Formula  Space group  Case  Functional  Specific surface energy [J/m2]
MgMo2O2(PO4)2  P1  (01-1) surface  r2SCAN+U  0.78
Hf2Ni6Pt (13-1)  C2/m  nonmagnetic calculation  r2SCAN  2.26
Sr2NiGe3 (111)  Fmmm  nonmagnetic calculation  PBEsol  0.82
orthorhombic ZnAs (111)  -  -  r2SCAN  0.53
K2Nb3Br9  C2/m  (010) surface  r2SCAN+rVV10  0.19
NbP  P-6m2  (10-10) surface  r2SCAN+rVV10  2.71
Tb2Ni2Al (013)  Immm  nonmagnetic calculation  r2SCAN  1.40
Gd3YTa12O36 (010)  Cm  -  r2SCAN  1.22